{"compound": "Hg3 S1 Se1 Te2 Zn1", "space_group": "Amm2", "method": "PET-MAD-S 1.6+D3(BJ) (machine-learned potential)", "polycrystalline shear wave velocity [km/s]": 1.474, "Debye temperature (elastic) [K]": 160.3}
{"compound": "Cu2 Hf1 Rh4 Zr5", "space_group": "I4mm", "system": "+1.5% equibiaxial strain in (110)", "method": "r2SCAN", "mean atomic volume [Å³ per atom]": 18}
{"compound": "Hf2 Ir1", "space_group": "I4/mmm", "method": "r2SCAN", "mean atomic volume [Å³ per atom]": 19}
{"compound": "TiZr2S6", "space_group": "C2/m", "method": "LDA", "harmonic mean of the directional hole effective masses [m₀]": 0.656}
{"compound": "As2 Cu2 Sr1 Zn1", "space_group": "P-3m1", "method": "PBEsol", "E_form [eV atom⁻¹]": -0.4}
{"compound": "Hg1 P2 Rb4", "space_group": "R-3m", "method": "PET-OMAD-S (machine-learned potential)", "arithmetic mean of the Voigt and Reuss shear moduli [GPa]": 6.74, "VRH Young's modulus [GPa]": 17.69, "single-crystal elastic constant C11 [GPa]": 26.19, "single-crystal elastic constant C12 [GPa]": 10.44, "single-crystal elastic constant C13 [GPa]": 7.87, "single-crystal elastic constant C33 [GPa]": 36.61}
{"compound": "Al1 Ga2 Mo1", "space_group": "I4/mmm", "method": "TM", "calculated VBM–CBM gap [eV]": 0.0}
{"compound": "Ba1 Cd1 Sn1", "space_group": "P63/mmc", "method": "PBEsol", "remark": "without LO-TO splitting", "highest Γ-point phonon frequency [cm-1]": 154}
{"compound": "In2Al5P3As4", "space_group": "R3m", "system": "-4.5% uniaxial strain along [0001]", "method": "r2SCAN+D4", "strain-induced change in total energy [meV atom⁻¹]": 20.20, "σ_uniaxial (tensile > 0) [GPa]": -6.134}
{"compound": "Bi1 Ge2 Sb1 Te5", "space_group": "Cm", "method": "PET-OMat-S (machine-learned potential)", "remark": "without LO-TO splitting", "highest Γ-point phonon frequency [cm-1]": 166}
{"compound": "CaLuLiS3", "space_group": "C2/m", "method": "HSE06", "calculated minimum vertical band gap [eV]": 2.799}
{"compound": "Hf2Ti2O", "space_group": "P4/mmm", "system": "+2% uniaxial strain along [110]", "method": "HSEsol", "minimum optical phonon frequency ω_min at the Γ point (imaginary modes negative) [cm-1]": 131.3}
{"compound": "ZrSiO4", "space_group": "I41/amd", "system": "+2% biaxial strain in the (110) plane", "method": "r2SCAN", "strain-induced change in total energy [meV atom⁻¹]": 8.489, "half-trace of the in-plane stress tensor (compression negative) [GPa]": 6.349}
{"compound": "Ag1 Br3 Sn1", "space_group": "P1", "method": "PBEsol", "calculated VBM–CBM gap [eV]": 2.2}
{"compound": "C1 Si3 Sn2", "space_group": "Imm2", "method": "rVV10", "remark": "doubtful: it includes the strain energy of another functional's geometry", "E_form [eV atom⁻¹]": 0.5}
{"compound": "Hf1 O8 Ti1 Zr2", "space_group": "Pm", "system": "+2% equibiaxial strain in (001)", "method": "r2SCAN", "maximum first-shell bond length around oxygen [Å]": 2.146, "strain perpendicular to the (001) plane [%]": -3.139}
{"compound": "In4AlP3Sb2", "space_group": "Imm2", "system": "at 2 GPa", "method": "HSE06", "minimum optical phonon frequency ω_min at the Γ point (imaginary modes negative) [cm-1]": 34.23}
{"compound": "Ca1 Lu2 O4", "space_group": "Cmcm", "method": "r2SCAN", "remark": "without LO-TO splitting", "highest Γ-point phonon frequency [cm-1]": 625}
{"compound": "Mo2 Re1 W1", "space_group": "P4/mmm", "method": "r2SCAN", "calculated VBM–CBM gap [eV]": 0.0}
{"compound": "CuIn2PSe2", "space_group": "I-4m2", "system": "at 8 GPa", "method": "GW (G0W0 from HSE06)", "calculated minimum vertical band gap [eV]": 0.888}
{"compound": "Cd1 S1 Se1 Te4 Zn5", "space_group": "Cm", "method": "PET-OMAD-S (machine-learned potential)", "mean atomic volume [Å³ per atom]": 26}
{"compound": "Br3 Cd2 Cl3", "space_group": "C2", "system": "at 0.5 GPa", "method": "r2SCAN", "mean atomic volume [Å³ per atom]": 31}
{"compound": "As1 Rh1 Se1", "space_group": "P213", "system": "at 20 GPa", "method": "PBEsol+DMFT", "largest screened d-shell local moment in the paramagnetic phase [μ_B]": 0.000, "largest instantaneous d-shell magnetic moment [μ_B]": 1.161}
{"compound": "N2 Ti3", "space_group": "R3m", "system": "using the Hf3N2 cell parameters", "method": "r2SCAN", "remark": "doubtful", "room-temperature resistivity [μΩ·cm]": 315}